Computed values

Within r2SCAN+rVV10, chalcopyrite LiGaTe2 (I-42d) is found to have a crystallographic density D_x of 4.65 g/cm³, an energy above the convex hull of competing phases of -20 meV/atom and an atomisation energy per atom of 3.12 eV/atom.

F8 Fe3 Li2 (P1̄) was studied in r2SCAN+U, where its crystallographic density D_x equals 3.82 g/cm³ and its energy above the convex hull of competing phases equals 29 meV/atom.

Within rev-vdW-DF2, As1 Ga3 Se1 Te2 (Cm) is found to have a crystallographic density D_x of 5.29 g/cm³ and an energy above the convex hull of competing phases of 13 meV/atom.

Mo2 O16 P4 Sr1 (P2₁/c) was studied in r2SCAN, where its crystallographic density D_x equals 3.73 g/cm³, its energy above the convex hull of competing phases equals 6 meV/atom and its atomisation energy per atom equals 5.56 eV/atom.

Within r2SCAN, Mo4 Nb3 W2 (P3̄m1) is found to have a crystallographic density D_x of 11.63 g/cm³, an energy above the convex hull of competing phases of 9 meV/atom, an atomisation energy per atom of 6.52 eV/atom and a total DOS at the Fermi energy of 0.45 per eV per atom.

As measured, SnO2 (tetragonal, P42/mnm) has a density of 6950 kg/m³ (293 K) and a cohesive energy of 4.7372 eV per atom (0 K). SnO₂ (tin dioxide) (Fd3̄m) was studied in r2SCAN, where its crystallographic density D_x equals 2.91 g/cm³ and its atomisation energy per atom equals 4.30 eV/atom.

Within HSE06+D3, As1 Bi1 In2 (I4̄2d) is found to have a crystallographic density D_x of 6.76 g/cm³ and an energy above the convex hull of competing phases of 54 meV/atom.

Within r2SCAN, Ag2 Ge1 Te4 Zn1 (I4̄) is found to have a crystallographic density D_x of 5.87 g/cm³, an energy above the convex hull of competing phases of -11 meV/atom and an atomisation energy per atom of 2.74 eV/atom.